At the RPBE on rescaled PBEsol geometries level, the (331) surface of TiN [Fm-3m] (unreconstructed, vicinal to Ti-ended (111), second lowest-energy edge termination in PBEsol at midway chemical potentials, whose least coordinated atom is Ti with 2 neighbours, with 0.33 fewer N atoms per period than the crystal and its terraces would have) (remark: not checked against measurements) shows a surface formation energy (chemical potentials midway between the pure elements' limits) of 3.46 J m⁻². At the one-shot HSE06 on r2SCAN+rVV10 orbitals and geometries level, a free-standing (0001) film of 8 cation layers cut from hexagonal (P-3m1) La2O3 (indexed on a 3.9 × 3.9 × 6.1 Å cell, bare) (remark: not checked against measurements) shows a surface formation energy (mean of both faces) of 0.72 J m⁻² and a ΔE vs. bulk hexagonal (P-3m1) of 149.8 meV per cation. According to r2SCAN on r2SCAN+rVV10 geometries, a (001) slab in vacuum with 3 cation layers cleaved from bulk α-PbO2-type SnO2 (space group Pbcn) (hkl relative to a 4.7 Å × 5.7 Å × 5.2 Å cell, unpassivated) (remark: not checked against measurements) has a surface formation energy (mean of both faces) of 1.71 J m⁻², an energy relative to bulk rutile (P42/mnm) of 1015.3 meV per cation, an E_bulk(parent crystal) − E_bulk(rutile, P42/mnm) of 50.4 meV per cation and a magnitude of the vacuum-level step across the film of 0.00 eV. At the r2SCAN+rVV10 level, a (100)-oriented freestanding β-Ga2O3 (C2/m) film 6 cation layers thick (12.2 × 3.0 × 5.8 Å cell setting, 2×1 lateral supercell, uptake of 5 H2O per 35 Å² of each surface) (remark: this method missed its lab check) shows a surface formation energy (mean of both faces, relative to the crystal and free H2O at 0 K) of -0.98 J m⁻² and an adsorption energy per H2O relative to the bare film (negative if favorable) of -0.827 eV. At the r2SCAN on r2SCAN+rVV10 geometries level, a substrate-free Hf0.5Zr0.5O2 film with a thickness of 6 cation layers, cut parallel to the (010) plane of the polar Pca21 crystal (polar along c, Hf and Zr ordered in alternate layers, after adsorption of 3 H2O on each face of the 27 Å² cell) (remark: the same calculation in r2SCAN+rVV10 missed its lab check) shows a surface formation energy (mean of both faces, relative to the crystal and free H2O at 0 K) of -0.52 J m⁻². According to r2SCAN on r2SCAN+rVV10 geometries, the 8-cation-layer CeO2(110) slab (fluorite, Fm-3m) in vacuum (under +2% biaxial strain, clean surfaces) (remark: not checked against measurements) has a surface formation energy (mean of both faces, relative to the equally strained crystal) of 1.22 J m⁻², an energy relative to the bulk cubic (fluorite, Fm-3m) phase without strain of 433.7 meV per cation, an energy of the equally strained crystal that it was cut from relative to the bulk cubic (fluorite, Fm-3m) phase without strain of 21.3 meV per cation and a magnitude of the vacuum-level step across the film of 0.00 eV. According to DFT (PBEsol), the (20-21) surface of Co [P63/mmc] (unreconstructed, terrace ending in a close pair of planes, vicinal to (10-10), second lowest-energy edge termination in PBEsol, whose least coordinated atom is Co with 6 neighbours) (remark: not checked against measurements) has a surface formation energy of 3.15 J m⁻². When Co (Fm-3m) is measured, the mean surface energy is 2.282 J/m² (high temperature, near melting point). At the one-shot HSE06 on r2SCAN+rVV10 orbitals and geometries level, a (100) slab in vacuum with 6 cation layers cleaved from bulk α-PbO2-type TiO2 (space group Pbcn) (hkl in the 4.5 × 5.5 × 4.9 Å cell setting, 3 H2O/27 Å² adsorbed on each face) (remark: the same calculation in r2SCAN+rVV10 missed its lab check) shows a surface formation energy (mean of both faces, relative to the crystal and free H2O at 0 K) of -0.24 J m⁻² and an adsorption energy per H2O relative to the bare film (negative if favorable) of -0.853 eV. At the PBEsol on r2SCAN+rVV10 geometries level, a 10-cation-layer free-standing slab of F-43m zinc blende ZnO bounded by (110) faces (4.5 × 4.5 × 4.5 Å cell setting, 2×2 lateral supercell, uptake of 3 H2O per 58 Å² of each surface) (remark: the same calculation in r2SCAN+rVV10 missed its lab check) shows a surface formation energy (mean of both faces, relative to the crystal and free H2O at 0 K) of 0.05 J m⁻² and an adsorption energy per H2O relative to the bare film (negative if favorable) of -1.200 eV. According to LDA on r2SCAN+rVV10 geometries, a free-standing (-201) film of 6 cation layers cut from θ (C2/m) Al2O3 (indexed on a 11.8 × 2.9 × 5.6 Å cell, 2×1 cell, with 4 H2O taken up on each face per 41 Å² cell) (remark: the same calculation in r2SCAN+rVV10 missed its lab check) has a surface formation energy (mean of both faces, relative to the crystal and free H2O at 0 K) of -1.25 J m⁻² and an adsorption energy per H2O relative to the bare film (negative if favorable) of -1.734 eV. According to r2SCAN on r2SCAN+rVV10 geometries, an unsupported GaN(110) film (NaCl structure, Fm-3m, 10 cation layers) (double-sided adsorption, 5 H2O per side per (2×2) cell of 50 Å²) (remark: the same calculation in r2SCAN+rVV10 missed its lab check) has a surface formation energy (mean of both faces, relative to the crystal and free H2O at 0 K) of -2.48 J m⁻². At the LDA on r2SCAN+rVV10 geometries level, a free-standing (011) film of 6 cation layers cut from polar orthorhombic (Pca21) ZrO2 (polar axis c, with 3 H2O taken up on each face and 1 × (H⁺ taken off on the positive face and H⁺ added on the negative face) per 38 Å² cell) (remark: not checked against measurements) shows a surface formation energy (mean of both faces, relative to the crystal and free H2O at 0 K) of -0.49 J m⁻² and a total energy referenced to the bulk monoclinic (P21/c) crystal and isolated H2O molecules at T = 0 K of -154.5 meV per cation. At the one-shot HSE06 on r2SCAN+rVV10 orbitals and geometries level, an unsupported AlN(110) film (NaCl structure, Fm-3m, 10 cation layers) (double-sided adsorption, 2 HF per side per (2×2) cell of 46 Å²) (remark: not checked against measurements) shows a surface formation energy (mean of both faces, relative to the crystal and free HF at 0 K) of 0.71 J m⁻², an energy with respect to bulk wurtzite (P63mc) and gas-phase HF at 0 K of 416.2 meV per cation, an E_parent − E_wurtzite, wurtzite being P63mc of 314.4 meV per cation and an adsorption energy per HF relative to the bare film (negative if favorable) of -4.039 eV. At the RPBE on rescaled PBEsol geometries level, the (11 9 -1) surface of Rh [Fm-3m] (unreconstructed, vicinal to (110)) (remark: not checked against measurements) shows a surface formation energy of 2.20 J m⁻². According to PBEsol on r2SCAN+rVV10 geometries, an unsupported 8-cation-layer HfO2 (111) slab cleaved from the centrosymmetric orthorhombic Pbcn phase (hkl relative to a 4.9 Å × 5.7 Å × 5.2 Å cell, unpassivated) (remark: not checked against measurements; it may have no barrier to the lower form; only metastable) has a surface formation energy (mean of both faces) of 1.37 J m⁻², an excess energy over the monoclinic bulk crystal (space group P21/c) of 390.5 meV per cation and a magnitude of the vacuum-level step across the film of 0.00 eV. According to LDA on rescaled PBEsol geometries, the (100) surface of W [Im-3m] (unreconstructed) (remark: not checked against measurements) has a surface formation energy of 4.42 J m⁻². In experiments on W (bcc, Im-3m), the mean surface energy is 2.8 J/m².